crystal; space group; case; observed; method; remark; result
sodium gold lead selenide NaAuPbSe2; P-1, #2; Sb-for-Pb substitution (SbPb), 1 out of 6; -; DFT-HSE06; -; "calculated largest gap near EF 1.066 eV; calculated E_LUMO − E_HOMO 0.000 eV"
Sn3Si3N8; Imm2; -; -; DFT-r2SCAN; -; me* 0.26 m₀
Cu2CdGeTe4; I-42m, #121; Sb-for-Cu substitution (SbCu), 1 out of 8; -; DFT-r2SCAN; -; "unit cell dimension a 6.338 Å; unit cell dimension c 11.96 Å; doped-site bond distance d_avg, averaged over the 4 nearest neighbours 2.980 Å; relative change in mean atomic volume 4.662 %"
W2SnTe4Se2; -; atomically thin sheet; -; DFT (LDA); doubtful; DOS near EF (about ±0.4 eV) 0.458 states/eV per atom
CaNi4Sb2; I4/mcm; -; -; SevenNet-l3i5 (machine-learned potential); -; "Voigt–Reuss–Hill shear modulus 29.88 GPa; modulus of elasticity (Hill average) 81.97 GPa; elastic tensor component C11 138.7 GPa; elastic tensor component C12 79.96 GPa; elastic tensor component C13 81.16 GPa; elastic tensor component C33 215.3 GPa"
Ir2Al8Ge; C2/m; (010) surface, 14.2 Å film; -; SevenNet-l3i5 (machine-learned potential); -; surface energy σ 1.22 J/m2
LaCuGe2; Cmcm; (001) surface, 8.4 Å film; -; MVS; -; DOS near EF (about ±0.2 eV) 0.379 states/eV per atom
scandium oxyfluoride (ScOF); Pnma, #62; -; -; DFT-HSE06; -; "unit cell dimension a 7.249 Å; lattice constant b 3.417 Å; unit cell dimension c 5.402 Å"
palladium silver telluride Pd8AgTe2; C2/m, #12; (100) slab, thickness t = 13.8 Å; -; DFT-PBEsol; -; vacuum work function 4.71 eV
palladium gold tin antimonide PdAu2Sn2Sb2; C2/m, #12; (110) slab, thickness t = 7.9 Å; -; DFT-PBEsol; -; surface energy σ 0.69 J/m2
β-nickel monoaluminide; -; In-for-Ni substitution (InNi), 1 out of 16; -; DFT-PBEsol; doubtful; energy of substitution 3.02 eV
β-indium monoselenide; -; -; a = 4, c = 16.62 Å (β, exfoliated flakes, X-ray diffraction); r2SCAN+rVV10; -; "unit cell dimension a 4.016 Å; unit cell dimension c 17.01 Å"
ruthenium tungsten oxide RuWO5; Pmma, #51; (100) slab, thickness t = 3.8 Å; -; DFT-HSE06; -; calculated electronic band gap 0.00 eV
B20 nickel monosilicide; -; Co-for-Ni substitution (CoNi), Co doping level: 25%; -; r2SCAN+rVV10; -; DOS near EF (about ±0.4 eV) 0.280 states/eV per atom
BaIrIn2 intermetallic; Cmcm, #63; (110) slab, thickness t = 12.3 Å; -; DFT-HSE06; -; vacuum work function 3.85 eV
Sc2Ga3AlN6; C2/m; (100) surface, 13.6 Å film; -; DFT-PBEsol; -; surface energy σ 2.19 J/m2
Ta15Ru; Pm-3m; neutral Ta vacancy (site 3 of 4), 32-atom cell; -; r2SCAN+D3(BJ); -; DOS near EF (about ±0.4 eV) 1.057 states/eV per atom
lithium barium phosphate (LiBaPO4); Cc, #9; Sb-for-P substitution (SbP), 1 out of 6; -; DFT-PBEsol; -; energy of substitution 5.92 eV
YAgS2; P-421m; (001) surface, 8.2 Å film; -; optB86b-vdW; -; electron affinity χ 3.69 eV
B2 RuAl; Pm-3m; -; -; PBEsol+DMFT; -; "largest screened d-shell local moment in the paramagnetic phase 0.119 μB; maximum short-time (τ = 0) d-shell moment 1.410 μB"
La2GeI2; P-3m1; -; -; r2SCAN+D3(BJ); -; calculated minimum direct energy gap 0.607 eV
SrCa6 intermetallic; R-3, #148; -; -; DFT-r2SCAN; -; calculated electronic band gap 0.00 eV
TiSi3O8; Pmmm, #47; neutral O vacancy (VO) (site 2 of 4), 36-atom cell, chemical potentials of the pure elements; -; DFT-r2SCAN; -; formation energy E_f 6.48 eV
hafnium zirconium molybdenum silicide HfZrMo2Si2; Pmn2_1, #31; -; -; SevenNet-l3i5 (machine-learned potential); -; "Voigt–Reuss–Hill shear modulus 55.48 GPa; modulus of elasticity (Hill average) 149.2 GPa; highest Γ-point phonon frequency of the simulation cell 368.9 1/cm; enthalpy of mixing ΔH_mix from the Pnma end members HfMoSi and ZrMoSi -0.113 meV/atom; Poisson's ratio νH in the Hill approximation 0.344; polycrystalline longitudinal sound velocity 5.240 km/s"